Calculated properties

At the r2SCAN with HSE06 band edges level, F substituting for O in monoclinic Pr$_{2}$(HPO$_{3}$)$_{3}$·H$_{2}$O [P2$_{1}$/c] (site 4e at 0.34 0.12 0.8) (remark: 4f levels left out) shows a (+1/-1) charge transition level above the VBM of 3.98 eV and a (+1/-1) charge transition level below the CBM of 3.44 eV. According to r2SCAN+rVV10, monoclinic AuAsTe$_{4}$ [C2/m] has a volume per atom of 26.5 Å³ per atom.